DFT results

formula  symmetry  system  theory  remark  surface energy [J/m²]  lab value
CsRbCu2O4  Amm2  (010) surface, 7.6 Å film  SevenNet-0 (machine-learned potential)  -  0.2  -
Sc2GaAlN4  P3m1  (11-20) surface, 5.0-Å-thick slab  PET-MAD-S 1.6 (machine-learned potential)  -  1.7  -
aluminum tantalate (AlTaO4)  C2/m  (110) surface, 7.2-Å-thick slab  LDA  doubtful: it includes the strain energy of another functional's geometry  1.0  -
Sc2BiO4Br  P4/mmm  (101) surface, 10.8 Å film  MACE-MPA-0 (machine-learned potential)  -  0.4  -
bismuth selenochloride (BiSeCl)  Pnma  (010) surface, 8.3-Å-thick slab  PBE  -  0.2  -
Re2SiGe  P2_1  (100) surface, 14.5-Å-thick slab  PBEsol  -  2.2  -
TiTa2NbC4  R3m  (11-20) surface, 4.7-Å-thick slab  PET-OMAD-S (machine-learned potential)  -  3.7  -
ZrTi3  P6_3/mmc  (0001) surface, 9.4-Å-thick slab  EAM (force field)  -  1.4  -
silica (SiO2)  Pna2_1  (100) surface, 5.1-Å-thick slab  LDA  doubtful: it includes the strain energy of another functional's geometry  0.9  SiO2 (amorphous): mean surface energy = 0.259 J/m² (296 K, surface enthalpy, dried precipitated silica gel, heat of solution calorimetry)
Au2InGa2  P6_3/mmc  (0001) surface, 6.4-Å-thick slab  LDA  doubtful: it includes the strain energy of another functional's geometry  1.0  -
aluminum nitride (AlN)  F-43m  (110) surface, 7.8-Å-thick slab  WC  -  2.4  -
wurtzite zinc telluride  P6_3mc  (10-10) surface, 3.7-Å-thick slab  SevenNet-0+D3(BJ) (machine-learned potential)  -  0.3  ZnTe (F-43m): surface energy = 0.56 J/m² ((110) face, fracture energy, fracture experiments)
fcc cobalt  -  (111) surface, 6.0-Å-thick slab  PET-OMat-S (machine-learned potential)  -  2.1  Co (Fm-3m): mean surface energy = 2.282 J/m² (high temperature, near melting point)
lithium (Li)  Fm-3m  (110) surface, 7.6-Å-thick slab  LDA  -  0.6  -
CoCuSn2  P-3m1  (11-20) surface, 4.0-Å-thick slab  PBEsol  -  1.3  -
MnS2  Pa-3  (001) surface, 5.5 Å film  PET-OMat-S (machine-learned potential)  -  0.8  -
Ga3Sb2P  Imm2  (010) surface, 6.2-Å-thick slab  PBE  doubtful: it includes the strain energy of another functional's geometry  0.5  -
dhcp Pd  P63/mmc  (0001) surface, 4.5 Å film  PBEsol  -  1.6  Pd (fcc, Fm-3m): mean surface energy = 2.1 J/m²
Ca2N  R-3m  (11-20) surface, 8.9 Å film  PBEsol  -  0.9  -
cubic zinc selenide  -  (110) surface, 10.0-Å-thick slab  PET-OMat-S (machine-learned potential)  -  0.3  surface energy = 0.6 J/m² ((110) face, fracture energy, fracture experiments)
calcium chloride (CaCl2)  Fm-3m  (110) surface, 11.7-Å-thick slab  r2SCAN+D3(BJ)  doubtful: it includes the strain energy of another functional's geometry  0.4  -
alpha-diniobium carbide  Pnma  (100) surface, 5.4-Å-thick slab  PBEsol  -  3.4  -
gold (Au)  Im-3m  (111) surface, 7.5-Å-thick slab  PET-MAD-S 1.6 (machine-learned potential)  -  1.0  Au (fcc, Fm-3m): mean surface energy = 1.4 J/m²
Ni2AsBi  P-6m2  (11-20) surface, 5.7-Å-thick slab  PET-OMat-S (machine-learned potential)  -  0.8  -
Mg2PtSi  P6_3/mmc  (10-10) surface, 11.0-Å-thick slab  LDA  -  1.6  -
CsCl-type VMn  -  (110) surface, 4.0-Å-thick slab  PBE  doubtful: it includes the strain energy of another functional's geometry  3.2  -
wurtzite cadmium sulfide  -  (10-10) surface, 18.1-Å-thick slab  Stillinger-Weber (force field)  -  0.8  -
TiGeSi  Fdd2  (010) surface, 6.4-Å-thick slab  PET-MAD-S 1.6 (machine-learned potential)  -  1.8  -
ScH2Cl  P6/mmm  (11-20) surface, 7.1-Å-thick slab  r2SCAN  doubtful: it includes the strain energy of another functional's geometry  0.5  -
AgAsO2  C2  (001) surface, 6.3-Å-thick slab  PBEsol  -  0.3  -
PdNiGe2  Pmc2_1  (010) surface, 18.0-Å-thick slab  PBEsol  -  1.7  -
TaNbC2  P-6m2  (11-20) surface, 3.7 Å film  PBE  -  2.1  -